DFT results

B2 CoAl(110) (space group Pm-3m), 8.0 Å film
functional: DFT (r2SCAN)
WF: 4.93 eV

BaPb3 (space group R-3m), (0001) surface, 5.7 Å film
functional: DFT (PBEsol)
WF: 2.73 eV